First-principles data

## monoclinic Y$_{2}$SiO$_{5}$(20$\bar{1}$) with a tetragonal Sn(110) overlayer, fit 3
r2SCAN+rVV10 with HSE06 band edges results
remark: this method failed a lab check: a barrier's change between two metals on one substrate
n-type barrier height: 2.36 eV
p-type barrier height: 4.20 eV

## NiAl(110) on NaCl(001) (rock salt structure)
r2SCAN+rVV10 with HSE06 band edges results
n-type barrier height: 3.60 eV

## P-3m1 Ti2O(10-10) on C2/c Lu2SiO5(20-1)
r2SCAN+rVV10 with HSE06 band edges results
remark: this method failed a lab check: a barrier's change between two metals on one substrate
n-type barrier height: 1.57 eV
p-type barrier height: 4.94 eV

## monoclinic LuNbO$_{4}$(22$\bar{1}$) with a cubic CoSi$_{2}$(111) overlayer
r2SCAN+rVV10 with HSE06 band edges results
remark: this method failed a lab check: a barrier's change between two metals on one substrate
n-type barrier height: 1.13 eV
p-type barrier height: 4.07 eV

## ε-GaSe(0001) with a hexagonal Hf(0001) overlayer
r2SCAN+rVV10 with HSE06 band edges results
remark: this method failed a lab check: a barrier's change between two metals on one substrate
n-type barrier height: 1.39 eV
p-type barrier height: 0.395 eV

## Ho/Ga$_{2}$AsSb(001) metal-semiconductor junction
r2SCAN with HSE06 band edges results
remark: this method failed a lab check: a barrier's change between two contacts on one III–V crystal; this method failed a lab check: a barrier's change between two nitrides or other such compounds on Si or Ge; 4f levels left out
n-type barrier height: -0.114 eV
p-type barrier height: 0.526 eV

## Au(111)/β-YF3-type YF$_{3}$(001)
r2SCAN+rVV10 with HSE06 band edges results
n-type barrier height: 5.30 eV

## Co2Si on SiGe(001)
r2SCAN with HSE06 band edges results
n-type barrier height: 0.631 eV
p-type barrier height: 0.403 eV

## Pm-3m MgAu(110) on Ia-3 Y2O3(110)
r2SCAN+rVV10 with HSE06 band edges results
remark: this method failed a lab check: a barrier's change between two metals on one substrate
n-type barrier height: 1.82 eV
p-type barrier height: 3.86 eV

## cubic BaZrO$_{3}$(100) with a cubic HoTe(100) overlayer
r2SCAN+rVV10 with HSE06 band edges results
remark: this method failed a lab check: a barrier's change between two metals on one substrate; 4f levels left out
n-type barrier height: 0.0608 eV
p-type barrier height: 4.62 eV

## K2NiF4-type Ba$_{2}$ZrS$_{4}$(001) with a tetragonal W$_{2}$B(001) overlayer
r2SCAN+rVV10 with HSE06 band edges results
remark: this method failed a lab check: a barrier's change between two metals on one substrate
n-type barrier height: -1.39 eV
p-type barrier height: 2.76 eV

## orthorhombic Rb$_{2}$ZnCl$_{4}$(010) with a hexagonal ScB$_{2}$(10$\bar{1}$1) overlayer
r2SCAN+rVV10 with HSE06 band edges results
remark: this method failed a lab check: a barrier's change between two metals on one substrate
n-type barrier height: 1.09 eV
p-type barrier height: 4.88 eV